Formula, Symmetry, Method, Result
hexagonal HfMnPd6, "P63/mmc, hexagonal", PET-OMat-S (machine-learned potential), C44 71.61 GPa; Hill-averaged Poisson ratio 0.359
trigonal Li3YAs2, "P-3m1, trigonal", PET-MAD-S 1.6 (machine-learned potential), C44 45.33 GPa; Hill-averaged Poisson ratio 0.189; aggregate compressional wave velocity V_P 5.269 km s⁻¹; isotropic aggregate V_S 3.263 km s⁻¹; elastic Debye temperature θ_D 412.8 K
cubic TiTaMnIr, "F-43m, cubic", DFT (PBEsol), C44 86.98 GPa; Hill-averaged Poisson ratio 0.399; aggregate compressional wave velocity V_P 4.834 km s⁻¹; isotropic aggregate V_S 1.984 km s⁻¹; elastic Debye temperature θ_D 275.0 K; degree of spin polarisation around E_F 15.96 %
tetragonal Ni2CuAl, "I-4m2, tetragonal", EAM (force field), C44 54.88 GPa; Hill-averaged Poisson ratio 0.316
hexagonal La3CoAl3Si2, "P-62m, hexagonal", PET-OMat-S (machine-learned potential), C44 72.70 GPa; Hill-averaged Poisson ratio 0.243; aggregate compressional wave velocity V_P 5.107 km s⁻¹; isotropic aggregate V_S 2.975 km s⁻¹; elastic Debye temperature θ_D 353.7 K
tetragonal PdGaAl, "I4mm, tetragonal", SevenNet-l3i5 (machine-learned potential), C44 32.50 GPa; Hill-averaged Poisson ratio 0.452
Au8Sn, I4/mmm, PET-OMAD-S (machine-learned potential), C44 14.54 GPa; maximum zone-centre vibrational frequency of the computational cell 126.7 cm^-1; Hill-averaged Poisson ratio 0.457; aggregate compressional wave velocity V_P 2.986 km s⁻¹; isotropic aggregate V_S 0.838 km s⁻¹; elastic Debye temperature θ_D 109.5 K
trigonal Mg2B, "P-3m1, trigonal", PET-MAD-S 1.6 (machine-learned potential), C44 17.10 GPa; Hill-averaged Poisson ratio 0.257; aggregate compressional wave velocity V_P 7.170 km s⁻¹; isotropic aggregate V_S 4.103 km s⁻¹; elastic Debye temperature θ_D 541.2 K